Calculated properties

[DFT (PBEsol)] NiAuPt₄Co₂ [P4mm]: formation energy = -0.04 eV/atom
[DFT (r2SCAN)] MoAs [P6₃/mmc]: formation energy = -0.24 eV/atom
[DFT (r2SCAN)] Pb₇STe₆ [R3̄m]: formation energy = -0.52 eV/atom
[r2SCAN+rVV10] Hg₃AuSr₄ [Pmm2]: formation energy = -0.60 eV/atom
[DFT (PBEsol)] ZnCr₃ [Cmmm]: formation energy = 0.12 eV/atom
[DFT (PBEsol)] HgNi₄Hf [F4̄3m]: formation energy = -0.38 eV/atom
[PET-OMat-S (machine-learned potential)] MoVSi [Pnma]: formation energy = -0.32 eV/atom
[DFT (PBEsol)] ZnPb₃Se₄ [P4̄3m]: formation energy = -0.31 eV/atom
[RPA@r2SCAN] NiIr₂CoY₂ [C2/m]: formation energy = -0.62 eV/atom
[DFT (LDA)] Cu3Au-type Pt₃Ti: formation energy = -0.89 eV/atom
[DFT (PBEsol)] TiCe₂O₆ [P3̄m1]: formation energy = -3.22 eV/atom
[DFT (PBEsol)] GaWCl₆ [F4̄3m]: formation energy = -0.84 eV/atom